1. single Cs adatom on a free-standing pristine 1T-HfS2 monolayer, adsorbed state, relaxed: r²SCAN+rVV10 (remark: the spin state depends on the k-mesh) μ_Cs (Hirshfeld) 0.00 Bohr magnetons, net spin moment 1 Bohr magnetons